compound  case  functional  remark  initial-state contribution to the In 1s binding energy shift from the average over In atoms in the defect-free film [eV]  In 1s binding energy shift without final-state effects, relative to the same atom in the absence of the defect [eV]
amorphous InGaZnO4 of low density (4.75 g/cm³)  In atom (neighbours O at 2.03, 2.08, 2.10, 2.27 and 2.34 Å; nearest metal Zn at 2.93 Å; 2.61 Å from the defect) at interstitial H (charge +1; as a hydroxyl; nearest metals In at 2.6 Å, In at 2.6 Å, In at 3.0 Å, Ga at 3.0 Å and Zn at 3.3 Å)  DFT (r2SCAN)  not checked against measurements; a learned potential made the glass; without the cell's charged background, about 0.2 eV higher per unit of positive charge; with the core hole its sign may differ  0.11  0.43
a-In2O3  In atom (neighbours O at 2.02, 2.04, 2.08 and 2.14 Å; nearest metal In at 3.33 Å; 2.19 Å from the defect) at an O vacancy (charge +2; the missing O was bonded to 4 In; nearest metals In at 2.1 Å, In at 2.2 Å, In at 2.9 Å, In at 3.0 Å and In at 3.9 Å)  DFT (r2SCAN)  not checked against measurements; a learned potential made the glass; without the cell's charged background, about 0.2 eV higher per unit of positive charge; with the core hole its sign may differ  0.38  0.55
non-crystalline In-Ga oxide of metal composition In:Ga = 2:1  In atom (bonded to 5 O; to 6 O without the defect; 2.82 Å from the defect) at interstitial H (charge +1; as a hydroxyl; nearest metals Ga at 2.5 Å, Ga at 2.6 Å, Ga at 2.6 Å, In at 2.8 Å and In at 2.9 Å)  DFT (r2SCAN)  not checked against measurements; a learned potential made the glass; without the cell's charged background, about 0.2 eV higher per unit of positive charge; with the core hole its sign may differ  -0.04  0.09
amorphous In-Ga-Zn-O (In:Ga:Zn = 2:1:1)  In atom (with a share of the trapped electrons; neighbours O at 2.14, 2.28 and 2.31 Å; nearest metal In at 3.00 Å; 2.92 Å from the defect) at an O vacancy holding one H (charge -1; as H on metal; the missing O was bonded to 4 In; nearest metals In at 1.9 Å, In at 2.4 Å, In at 2.7 Å, In at 2.9 Å and In at 3.5 Å)  DFT (r2SCAN)  not checked against measurements; a learned potential made the glass; it may ionize in a larger cell; metals trap two of the electrons, and in HSE06 such forms are almost never as stable as charge +1; without the cell's charged background, about 0.2 eV higher per unit of positive charge; with the core hole its sign may differ  0.20  -0.08
amorphous In-Ga-Zn-O (In:Ga:Zn = 3:1:1)  In atom (bonded to 4 O; to 5 O without the defect; 2.58 Å from the defect) at an O vacancy holding one H (charge +1; as H on metal; the missing O was bonded to 3 In and 1 Ga; nearest metals Ga at 1.7 Å, In at 2.3 Å, In at 2.6 Å, In at 2.7 Å and In at 3.3 Å)  DFT (r2SCAN)  not checked against measurements; a learned potential made the glass; without the cell's charged background, about 0.2 eV higher per unit of positive charge; with the core hole its sign may differ  0.76  0.26
amorphous In-Ga-Zn oxide (In:Ga:Zn = 10:1:1)  In atom (bonded to 5 O; 3.58 Å from the defect) at interstitial H (charge -1; as a hydroxyl; nearest metals In at 2.6 Å, Ga at 2.6 Å, Ga at 2.8 Å, In at 2.8 Å and In at 3.1 Å)  DFT (r2SCAN)  not checked against measurements; a learned potential made the glass; it may ionize in a larger cell; metals trap two of the electrons, and in HSE06 such forms are almost never as stable as charge +1; includes a lasting rearrangement of the glass; without the cell's charged background, about 0.2 eV higher per unit of positive charge; with the core hole its sign may differ  0.03  0.11